DFT results

DFT-r2SCAN predicts that Ba4Zr3SnO12 (space group P4/mmm) (ε_biax = +2% in the (001) plane) has a volume per atom of 15.1 Å3/atom.
DFT-PBEsol predicts that SnSi2 (space group P3m1) has a volume per atom of 24.5 Å3/atom.
SevenNet-l3i5 (machine-learned potential) predicts that LiCu3Al4O8 (space group C2) has a volume per atom of 11.7 Å3/atom.
DFT-PBE gives Fe2NiSn (space group Ama2) a volume per atom of 13.7 Å3/atom.
DFT-PBE gives ZrWN2 (space group P-6m2) a volume per atom of 11.3 Å3/atom.
SevenNet-0 (machine-learned potential) predicts that TaV2MoSe6 (space group R3) (ε_biax = +1.5% in the (0001) plane) has a volume per atom of 20.6 Å3/atom.
DFT-PBE predicts that AuCuSn2 (space group Pmma) (under uniaxial strain of -3% in the [010] direction) has a volume per atom of 21.5 Å3/atom.
SevenNet-0 (machine-learned potential) predicts that CoNi2Si6 (space group Immm) (+1.5% biaxial strain in the (001) plane) has a volume per atom of 13.3 Å3/atom.